First-principles data

crystal; space group; case; theory; remark; result
Sc₄BiTe₃; I4/mmm, no. 139; -; DFT-r2SCAN; -; formation enthalpy -1.18 eV/atom
Mg3HfNi8; Cm; neutral Ni-on-Mg antisite (next to 3 Hf, 1 Mg and 12 Ni), 36-atom cell; DFT-PBEsol; -; N(E) within ~0.4 eV of EF 0.955 states/eV per atom
Sr2Ag4In3Al; P-4m2; neutral Al-on-Ag antisite (site 3 of 3), 30-atom cell, from the pure elements; r²SCAN+SOC; doubtful: it includes the strain energy of another functional's geometry; formation enthalpy -0.02 eV
Ge₂Sb₄SeTe₇; Cm, no. 8; Bi incorporated on the Sb sublattice (site 1 of 4), 1/12 substitution; r²SCAN+rVV10; -; "length of lattice vector a 7.312 Å; b lattice parameter 4.221 Å; unit-cell parameter c 27.87 Å; mean dopant–neighbour distance over the 6 closest atoms 3.136 Å; per-atom volume change ΔV/V0 0.438 %"
Ag₂HgSnS₄; Pmn2₁, no. 31; Se incorporated on the S sublattice (site 2 of 3), 1/16 substitution; DFT-r2SCAN; -; "length of lattice vector a 8.078 Å; b lattice parameter 7.244 Å; unit-cell parameter c 6.816 Å; mean dopant–neighbour distance over the 4 closest atoms 2.638 Å; per-atom volume change ΔV/V0 0.766 %"
Nb₂V₂C₃; C2/m, no. 12; -; vdW-DF2; doubtful: it includes the strain energy of another functional's geometry; formation enthalpy -0.54 eV/atom
In₃AlN₃P(112̄0) surface; P3m1, no. 156; 5.3-Å-thick slab; DFT-r2SCAN; -; "nearest-neighbor distance averaged over all atoms 2.059 Å; slab thickness d between the centres of the outermost atoms 4.779 Å; shortest nearest-neighbor distance 1.791 Å"
Hf₂IrPd; C2/m, no. 12; -; SevenNet-0 (machine-learned potential); -; mean atomic volume 18.6 Å3/atom